D022 HfGa3 (I4/mmm)
functional: r²SCAN
shear modulus: 82.6 GPa
Young's modulus: 200 GPa
Poisson ratio: 0.21
density: 9.59 g/cm³
hydrostatic bulk modulus: 114 GPa
universal anisotropy index: 0.40

CaCu4Ge2 (R-3m)
functional: r²SCAN
interband ε2 (0.5 eV): 33
interband ε2 (0.75 eV): 29
interband ε2 (1 eV): 28
interband ε2 (1.25 eV): 27
interband ε2 (1.5 eV): 21
interband ε2 (2 eV): 12